{"formula": "CrB2 on 4H-SiC(000-1)", "xc": "r2SCAN with HSE06 band edges", "remark": "this method failed its lab check", "electron injection barrier [eV]": 0.98, "hole injection barrier [eV]": 2.15}
{"formula": "Pca21 ZrO2(100) on I4/mmm Ba2HfS4(001)", "xc": "r2SCAN+rVV10", "separation work [J/m²]": 0.92, "shortest interfacial contact distance [Å]": 2.70, "interface dipole [eV]": 1.63}
{"formula": "interfacial arsenic impurity on silicon lattice sites, epitaxial NiSi2(111) on Si(111), type A", "case": "1.95×10¹⁴ cm⁻²", "xc": "r2SCAN", "remark": "an idealized interface; this method failed its lab check", "site energy w.r.t. the main interface site (substitutional, bulk-like Si) [eV]": 0.43, "E(Si site, 6th atomic layer of Si) − E(main interface site) [eV]": 0.37, "substitutional impurity energy in the third atomic plane of silicon, referenced to the principal interface site [eV]": 0.25, "substitutional impurity energy in the second atomic plane of silicon, referenced to the principal interface site [eV]": 0.00, "ΔE vs. main interface site (Si site, atomic layer 1 of Si) [eV]": 0.00, "energy on the Si site in the first atomic layer of NiSi2 relative to the main interface site [eV]": 0.18}
{"formula": "Ca3Au on SiGe(001)", "xc": "r2SCAN", "interface energy per unit area [J/m²]": -0.49}